compound	symmetry	method	energy of formation [eV/atom]
Mn4NF5	P1	r2SCAN+U	-2.16
HfMoB2	Amm2	r2SCAN	-0.77